DFT results

Compound & Symmetry & System & Theory & Remark & Result \\
\hline
NbSSe & P-6m2 & - & DFT-PBEsol & - & density of electronic states g(E) within roughly 0.2 eV on either side of the Fermi level 0.895 states/eV per atom \\
tetragonal Ni$_{3}$CoGe$_{2}$Si$_{2}$ & #99 & -1.6% uniaxial strain along [001] & SCAN & - & density of electronic states g(E) within roughly 0.2 eV on either side of the Fermi level 0.197 states/eV per atom \\
antiperovskite Fe3RhN & Pm-3m & -1% biaxial strain in the (001) plane & LDA (VWN) & - & density of electronic states g(E) within roughly 0.2 eV on either side of the Fermi level 1.156 states/eV per atom; spin polarisation of the electronic states near the Fermi level -16.68 %; maximum spin magnetic moment on a single atom 2.387 Bohr magnetons \\
tetragonal SnGe & #119 & - & DFT-r2SCAN & - & density of electronic states g(E) within roughly 0.2 eV on either side of the Fermi level 0.405 states/eV per atom \\
Zr3MoSi4 & Pm & - & DFT-r2SCAN & - & density of electronic states g(E) within roughly 0.2 eV on either side of the Fermi level 0.484 states/eV per atom \\
hexagonal WTaTe$_{4}$ & #187 & - & DFT-PBEsol & - & density of electronic states g(E) within roughly 0.2 eV on either side of the Fermi level 0.541 states/eV per atom \\
cubic ScTe & #225 & on the lattice of ScSe & LDA+SOC & - & density of electronic states g(E) within roughly 0.2 eV on either side of the Fermi level 0.503 states/eV per atom; mean Fermi velocity ⟨v$_{F}$⟩ 7.356 10⁵ m/s \\
monoclinic Mo$_{2}$VHf & #10 & - & DFT-r2SCAN & - & density of electronic states g(E) within roughly 0.2 eV on either side of the Fermi level 1.050 states/eV per atom; mean Fermi velocity ⟨v$_{F}$⟩ 4.041 10⁵ m/s \\
trigonal WTaC & #156 & - & PW91 & - & density of electronic states g(E) within roughly 0.2 eV on either side of the Fermi level 0.338 states/eV per atom; mean Fermi velocity ⟨v$_{F}$⟩ 6.560 10⁵ m/s \\
rhombohedral Co$_{2}$PI & #166 & - & DFT-r2SCAN & - & density of electronic states g(E) within roughly 0.2 eV on either side of the Fermi level 0.633 states/eV per atom; mean Fermi velocity ⟨v$_{F}$⟩ 2.695 10⁵ m/s \\
CuZn3Sn2 & Pmm2 & +1% biaxial strain in the (100) plane & DFT (LDA) & - & density of electronic states g(E) within roughly 0.2 eV on either side of the Fermi level 0.292 states/eV per atom; ⟨σ$_{∥}$⟩ (tension positive) 1.721 GPa \\
tetragonal ThAs$_{2}$ & - & - & DFT-PBEsol & - & density of electronic states g(E) within roughly 0.2 eV on either side of the Fermi level 0.363 states/eV per atom \\
trigonal MoNbN$_{2}$ & #164 & - & DFT-r2SCAN & - & density of electronic states g(E) within roughly 0.2 eV on either side of the Fermi level 0.394 states/eV per atom; mean Fermi velocity ⟨v$_{F}$⟩ 6.124 10⁵ m/s \\
orthorhombic Ni$_{3}$Ir$_{2}$RuSi$_{3}$ & #38 & - & DFT-PBEsol & - & density of electronic states g(E) within roughly 0.2 eV on either side of the Fermi level 0.503 states/eV per atom \\
VWN2 & R-3m & at 10 GPa & DFT-PBE & doubtful & density of electronic states g(E) within roughly 0.2 eV on either side of the Fermi level 0.747 states/eV per atom; mean Fermi velocity ⟨v$_{F}$⟩ 3.749 10⁵ m/s \\
fluorite-type SnO$_{2}$ & #225 & - & DFT (LDA) & doubtful & density of electronic states g(E) within roughly 0.2 eV on either side of the Fermi level 0.017 states/eV per atom \\